DFT results

As measured, CuBr (γ, cubic, F-43m) has a band gap of 3.08 eV (direct, at low temperature). HSE06 gives CuBr in P4/nmm a computed band gap of 2.6 eV.
HSE06 predicts that NaCuHfSe2S in Cmcm has a computed band gap of 1.2 eV.
HSE06 gives rhombohedral CaMgTe2 in R-3m, No. 166 a computed band gap of 2.4 eV.
PBE predicts that cubic Ti3Mo in Fm-3m, No. 225 has a computed band gap of 0.0 eV.